hybrid DFT (HSE06) gives Zr2CoNiSb2 (I-42d) an electronic density of states near the Fermi level (within about 0.4 eV) of 0.347 states/eV per atom.
DFT (PBEsol) predicts that a neutral germanium vacancy (V(Ge)) in copper germanide (Cu₇Ge) (#225) (32-atom cell) has an electronic density of states near the Fermi level (within about 0.4 eV) of 0.325 states/eV per atom.
AM05 gives the neutral hydrogen interstitial (Hᵢ) in intermetallic V₂Pd (#227) (24-atom cell) an electronic density of states near the Fermi level (within about 0.4 eV) of 0.936 states/eV per atom.
OFR2 gives titanium bismuth gallium nitride (Ti₇BiGa₄N₄) (#164) (far pair) an electronic density of states near the Fermi level (within about 0.4 eV) of 0.473 states/eV per atom.
hybrid DFT (HSE06) predicts that scandium hafnium sulfide (Sc₂HfS₄) (#65) has an electronic density of states near the Fermi level (within about 0.4 eV) of 0.347 states/eV per atom.
BEEF-vdW gives a neutral indium-on-nickel antisite (In(Ni)) (site 3 of 3) in intermetallic Ni₅Zn₄In (#123) (40-atom cell) an electronic density of states near the Fermi level (within about 0.4 eV) of 0.446 states/eV per atom.
r2SCAN+SOC predicts that platinum-site calcium (Ca(Pt)) in intermetallic Pt₃In₂ (#194) (1 in 24) has an electronic density of states near the Fermi level (within about 0.4 eV) of 0.279 states/eV per atom.
DFT (PBEsol) gives titanium-site manganese (Mn(Ti)) in intermetallic Ti₂TaNbCo₁₂ (#123) (1 in 4) an electronic density of states near the Fermi level (within about 0.4 eV) of 1.199 states/eV per atom.
DFT (r2SCAN) gives gallium-site zinc (Zn(Ga)) (5-fold site) in intermetallic Ca₂Pt₄AgGa₃ (#115) (1 in 12) an electronic density of states near the Fermi level (within about 0.4 eV) of 0.343 states/eV per atom.
TM gives a neutral molybdenum vacancy (Vac(Mo)) (site 1 of 3) in Mo₃VS₅Se₃ (#6) (24-atom cell) an electronic density of states near the Fermi level (within about 0.4 eV) of 0.451 states/eV per atom.
hybrid DFT (HSE06) predicts that TiTa2B4 (Immm) has an electronic density of states near the Fermi level (within about 0.4 eV) of 0.153 states/eV per atom.
r2SCAN+rVV10 predicts that fluorite-type CoSi₂ has an electronic density of states near the Fermi level (within about 0.4 eV) of 0.349 states/eV per atom.